Formula  Symmetry  System  Functional  Surface energy γ [J/m2]
(11-20)-oriented KSnSb surface  P6_3mc, #186  -  r2SCAN+rVV10  0.6
NaLi2Zr3Se4S2  Fddd  (001) surface  DFT-r2SCAN  0.4